Li2AgCrF8 (space group Cmmm)
functional: r²SCAN+U shifted to the HSE06 gap
theoretical onset above band gap: 0.62 eV
onset of direct absorption at 10 per μm: 3.16 eV
direct absorption at 589 nm: 0.00 per μm
efficiency of an ideal solar cell 0.5 μm thick by direct absorption: 5.8 %